## Ru<sub>2</sub>S<sub>3</sub>Se (space group #4)
r²SCAN results
piezoelectric stress coefficient e<sub>33</sub> maximized over crystal orientation: 0.10 C/m²
effective d<sub>33</sub> along the optimum direction: 0.3 pC/N
maximum shear piezoelectric coefficient d: 0.6 pC/N
absolute value of the hydrostatic piezoelectric modulus d<sub>h</sub>: 0.2 pC/N
highest longitudinal piezoelectric coefficient g: 1.5 mV m/N
largest electromechanical coupling k_t²: 0.0 %

## Ag<sub>2</sub>CdS<sub>2</sub>Se<sub>2</sub>Si (space group #5)
r²SCAN results
piezoelectric stress coefficient e<sub>33</sub> maximized over crystal orientation: 0.32 C/m²
effective d<sub>33</sub> along the optimum direction: 7.8 pC/N
maximum shear piezoelectric coefficient d: 15.4 pC/N
absolute value of the hydrostatic piezoelectric modulus d<sub>h</sub>: 0.2 pC/N
highest longitudinal piezoelectric coefficient g: 88.3 mV m/N
largest electromechanical coupling k_t²: 1.4 %